Vacancy-mediated Ru diffusion in ScAl (Pm-3m, No. 221) (starting from Ru on Sc's site and a vacancy of Sc, whose lowest pair has Ru moved to Al's site) was studied in optB86b-vdW on r²SCAN geometries (remark: not checked against measurements; may not be converged with the cell's size; the host rearranges differently round the pair and the lone vacancy), where its solute-vacancy binding energy (positive if they attract) equals 0.26 eV.

Within RPBE on r²SCAN geometries, Hf migration by the vacancy mechanism in ZrC (Fm-3m) (on Zr's site, paired with a vacancy of Zr) (remark: not checked against measurements; a lower resting form isn't counted) is found to have a solute-vacancy binding energy (positive if they attract) of 0.01 eV.